| Formula | System | Method | Result |
|---|---|---|---|
| first transition state in the aqueous cleavage of the Ge-N bond of GeF3-NHGe(OH)3 (a cluster model of the oxidised surface of a nitride of Ge) by acid hydrolysis with H3O⁺ | 3 further explicit waters, etchant at 1 mol/L, associative path; at this point: Ge-O forms | ωB97M-V/SMD//B3LYP-D4 | Wiberg bond index of the Ge–N bond to the leaving group 0.92; intrinsic atomic orbital (IAO) charge on the Ge center 1.93 e; charge of the departing N atom in the intrinsic atomic orbital basis -1.08 e |
| TS2, aqueous H3PO4 attack cleaving Ge-N in the cluster GeF3-NHGe(OH)3 (oxidized surface of a nitride of Ge) | 3 further explicit waters, etchant at 1 mol/L, associative path; at this point: H transfer | ωB97M-V/SMD//B3LYP-D4 | Wiberg bond index of the Ge–N bond to the leaving group 0.68; intrinsic atomic orbital (IAO) charge on the Ge center 1.86 e; charge of the departing N atom in the intrinsic atomic orbital basis -0.98 e |
| first intermediate in the aqueous cleavage of the Ge-N bond of GeF3-NH2 (a cluster model of the oxidised surface of a nitride of Ge) by HCl | 3 further explicit waters, etchant at 1 mol/L, its parts already together, associative path; at this point: adduct | ωB97M-V/SMD//B3LYP-D4 | Wiberg bond index of the Ge–N bond to the leaving group 0.78; intrinsic atomic orbital (IAO) charge on the Ge center 1.66 e; charge of the departing N atom in the intrinsic atomic orbital basis -0.92 e; WBI(Ge–Cl, new bond) 0.84 |